At the r²SCAN+rVV10 level, AgPuTe<sub>2</sub> in No. 113 shows an effective density of states in the valence band at 300 K of 5.9e+19 cm⁻³, a separation of the two highest valence bands in the VBM spin channel of 0.00 eV and a depth of the opposite-spin valence-band top below the VBM of 0.14 eV. According to r²SCAN+U, MgIn2CrF6 in I4/mmm has an effective density of states in the valence band at 300 K of 7.4e+20 cm⁻³, a separation of the two highest valence bands in the VBM spin channel of 0.98 eV and a depth of the opposite-spin valence-band top below the VBM of 1.51 eV. According to r2SCAN, HgCr2S4 in Fd-3m has an effective density of states in the valence band at 300 K of 6.3e+20 cm⁻³, a separation of the two highest valence bands in the VBM spin channel of 0.00 eV and a depth of the opposite-spin valence-band top below the VBM of 0.08 eV. According to r2SCAN, Ba3Sr3PuO8 in R-3m has an effective density of states in the valence band at 300 K of 6.1e+20 cm⁻³, a separation of the two highest valence bands in the VBM spin channel of 0.09 eV and a depth of the opposite-spin valence-band top below the VBM of 1.91 eV. According to r²SCAN+U+rVV10, RbCrI<sub>3</sub> in No. 15 has an effective density of states in the valence band at 300 K of 2.4e+20 cm⁻³, a separation of the two highest valence bands in the VBM spin channel of 0.00 eV and a depth of the opposite-spin valence-band top below the VBM of 0.06 eV. At the r2SCAN level, Na<sub>3</sub>U<sub>2</sub>VSe<sub>6</sub> in No. 12 shows an effective density of states in the valence band at 300 K of 2.5e+20 cm⁻³, a separation of the two highest valence bands in the VBM spin channel of 0.06 eV and a depth of the opposite-spin valence-band top below the VBM of 1.81 eV. At the r²SCAN+U level, CrTiWO6 in P42nm shows an effective density of states in the valence band at 300 K of 9e+20 cm⁻³, a separation of the two highest valence bands in the VBM spin channel of 0.00 eV and a depth of the opposite-spin valence-band top below the VBM of 1.28 eV. According to r²SCAN+rVV10, Cs<sub>5</sub>RuO<sub>4</sub>F<sub>2</sub> in No. 38 has an effective density of states in the valence band at 300 K of 6.3e+20 cm⁻³, a separation of the two highest valence bands in the VBM spin channel of 2.92 eV and a depth of the opposite-spin valence-band top below the VBM of 0.29 eV. According to r2SCAN, PbNbF<sub>6</sub> in No. 12 has an effective density of states in the valence band at 300 K of 2.7e+20 cm⁻³. According to r²SCAN+U, Mn<sub>3</sub>Sn<sub>3</sub>Te<sub>2</sub>O<sub>16</sub> in No. 8 has an effective density of states in the valence band at 300 K of 2.4e+20 cm⁻³, a separation of the two highest valence bands in the VBM spin channel of 0.32 eV and a depth of the opposite-spin valence-band top below the VBM of 1.18 eV. According to r²SCAN+U, CdCr<sub>2</sub>PaO<sub>8</sub> in No. 119 has an effective density of states in the valence band at 300 K of 4.6e+20 cm⁻³, a separation of the two highest valence bands in the VBM spin channel of 0.49 eV and a depth of the opposite-spin valence-band top below the VBM of 2.23 eV. At the r²SCAN+rVV10 level, Rb<sub>2</sub>MnSc<sub>2</sub>Se<sub>6</sub> in No. 12 shows an effective density of states in the valence band at 300 K of 1.9e+19 cm⁻³, a separation of the two highest valence bands in the VBM spin channel of 0.00 eV and a depth of the opposite-spin valence-band top below the VBM of 0.09 eV. According to r²SCAN+rVV10, KAmSiSe<sub>4</sub> in No. 4 has an effective density of states in the valence band at 300 K of 2.3e+20 cm⁻³, a separation of the two highest valence bands in the VBM spin channel of 0.01 eV and a depth of the opposite-spin valence-band top below the VBM of 0.39 eV. According to r2SCAN, Rb<sub>3</sub>EuF<sub>7</sub> in No. 8 has an effective density of states in the valence band at 300 K of 9.7e+20 cm⁻³, a separation of the two highest valence bands in the VBM spin channel of 0.00 eV and a depth of the opposite-spin valence-band top below the VBM of 0.10 eV. According to r2SCAN, RbRhIO<sub>6</sub> in No. 149 has an effective density of states in the valence band at 300 K of 1.5e+20 cm⁻³, a separation of the two highest valence bands in the VBM spin channel of 0.29 eV and a depth of the opposite-spin valence-band top below the VBM of 0.22 eV. At the r2SCAN level, Ca3CePu2N6 in C2/m shows an effective density of states in the valence band at 300 K of 1.1e+20 cm⁻³, a separation of the two highest valence bands in the VBM spin channel of 0.15 eV and a depth of the opposite-spin valence-band top below the VBM of 1.17 eV.